Calculated properties

## Ta2WB2 [P4/mbm]
r2SCAN results
mean atomic volume: 12.2 Å³ per atom

## Mo4Rh2Ir3 [C2/m]
r2SCAN results
mean atomic volume: 14.6 Å³ per atom

## MgPtZn3 [Cmcm]
r2SCAN results
mean atomic volume: 16.2 Å³ per atom

## K2PmErTe4 [P2/m]
r²SCAN+rVV10 results
mean atomic volume: 35.4 Å³ per atom